HSE06 hybrid DFT gives B_Ga-V_Ga in GaN (charge 0, spin 3/2, about C1 symmetry, nucleus: N with 1 B at 1.60 Å and 2 Ga at 1.99 to 2.00 Å, with the most spin) an integrated p spin density inside the atomic PAW sphere of 0.542 electrons.
HSE06+rVV10 on r²SCAN+rVV10 geometries predicts that one Cr atom on free-standing monolayer 1T-HfS2 with one S vacancy in the upper face (remark: the same calculation in r2SCAN+rVV10 missed its lab check) has an Eb at the lowest-energy site, relative to the free atom (positive = bound) of 2.55 eV, a relative energy of the permeation transition state (reference: isolated atom) of -0.27 eV, a ΔE at the most stable site, relative to an adatom on the defect-free sheet of -0.37 eV and an energy relative to an adatom on the pristine sheet at the transition state for passing through of 1.92 eV.
PBEsol on r²SCAN+rVV10 geometries gives Ti-site-substituted BaTiO₃ in the perovskite structure (5 Zr per 8 f.u.) (one quasi-random cell, stress-free, space group Amm2, pseudocubic axes a ≤ b ≤ c) (remark: not checked against measurements; functionals give different space groups) a mean Born effective charge Z*aa of Zr of 6.44 e, an avg. Zr Born effective charge (BEC, bb component) of 6.26 e, an average dynamical effective charge of zirconium in the c direction of 6.26 e, a mean Born effective charge Z*aa of O of -3.02 e, an avg. O Born effective charge (BEC, bb component) of -2.91 e and an average dynamical effective charge of oxygen in the c direction of -2.91 e.
r²SCAN+rVV10 predicts that the (100) surface of AgCl (1.81 nm² slab cell) (remark: the whole slab distorted, so it may not be the real surface) has a highest occupied state of the slab relative to the vacuum level of -6.19 eV and a lowest empty electronic level of the slab, measured from vacuum of -4.42 eV.
PBEsol ΔSCF on r²SCAN+rVV10 geometries predicts that a C atom (in C2H6Al; bonded to 3 H and Al, and to Ru of the surface) of reacted AlMe3 (split into C2H6Al (on O and Ru) and CH3 (on Ru)) on Ru(0001), with a quarter layer of O in hcp hollows (2×2) (coverage 0.99 per nm²) (remark: its lab check passed, but had no case like this; other products may be lower) has an EB(C 1s) (EF = 0, calibrated to one experimental line) of 283.43 eV.
ωB97M-V/SMD//B3LYP-D4 predicts that the first transition state in the aqueous cleavage of the Si-N bond of Si(NHSiH3)(NH2)2-NHSiH3 (a cluster model of silicon nitride) by water (3 further explicit waters, in pure water, associative path; at this point: Si-O forms) has a Wiberg bond index (WBI) for the Si-N bond to the departing group of 0.74, a central Si atomic charge (IAO) of 1.74 e, an intrinsic atomic orbital (IAO) charge of the departing nitrogen of -1.19 e and a forming-bond Si–O Wiberg index of 0.14.
r2SCAN meta-GGA predicts that Ti on Si's site in HfSiO4 (I41/amd) has a QTAIM charge of the Ti atom with the defect in the 0 charge state of 2.23 e, a QTAIM charge of the Ti atom with the defect in the -1 charge state of 1.96 e and a QTAIM charge of the Ti atom with the defect in the -2 charge state of 1.66 e.
HSE06 hybrid DFT gives a Si dangling bond (backed by three O) near the interface of SiO2 on Si(001) (model 2) (2.6 Å into the amorphous SiO2 from interface 1, total charge 0, reaction: Si• + H2 → Si-H + H) (remark: one path at one site in one model; the reactants have a lower arrangement; this method missed its lab check) a forward reaction barrier of 0.41 eV.
DD-RSH-CAM gives Sn on Li's site in ferroelectric LiNbO3 (R3c) (remark: a charge may not be stable) a ZPL (h⁺ capture at q = +2) of 4.91 eV, a lattice relaxation energy for hole capture by the +2 charge state of 0.79 eV, a mean phonon energy of the q → q + 1 hole-capture transition with q = +2 of 97 meV, a lower bound on the HR factor for hole capture at charge +2 of 8.1, a classical barrier for nonradiative hole capture in charge state +2 of 5.41 eV and an Eem (radiative h⁺ capture, initial charge +2) of 4.12 eV.
r2SCAN meta-GGA gives B on Al's site next to interstitial N in wurtzite AlN (P63mc) (in its lowest form at each charge) (remark: the spin is unsure; not checked against measurements) a relaxation volume of the defect with charge +1, electron chemical potential at the VBM of 1.4 Å^3, an Ω_rel for q = +1 with EF at the conduction-band minimum of 8.2 Å^3, a strain derivative of the defect formation energy, dE_f/dε, for biaxial tension in the (001) plane, q = +1, EF at the VBM of 12 meV/%, a strain derivative of the defect formation energy for uniaxial stress along [100] (tensile strain positive), charge state +1, EF at the VBM, minimum over defect orientations of -40 meV/% and a maximum strain derivative of the defect formation energy over orientations, uniaxial tension along [100], charge state +1, Fermi level at the VBM of 92 meV/%.
GGA-PBEsol predicts that pseudomorphic Ni/Cu(111) (remark: the same calculation in r2SCAN+rVV10 missed its lab check on wetting) has a wetting energy per atom for monolayer 1 (relative to unstrained bulk metal, negative if wetting is favorable) of 0.26 eV, a differential formation energy per atom of monolayer 2 (reference: unstrained bulk metal) of 0.05 eV, a differential formation energy per atom of monolayer 3 (reference: unstrained bulk metal) of 0.01 eV, a formation energy of the first monolayer per unit area, from the bulk metal and the bare substrate of 0.75 J/m2, an adsorption energy per atom of the first monolayer, free-atom reference (positive = exothermic) of 5.20 eV and an energy per atom to bury the first monolayer beneath the top substrate layer of -0.21 eV.
ωB97M-V//ωB97X-D3(BJ) gives the gas-phase dissociative electron attachment e⁻ + GeMe(NH2)2 → GeMe(NH2) + NH2⁻ (remark: not checked against measurements) a thermodynamic energy threshold E_thr at 0 K of 1.16 eV.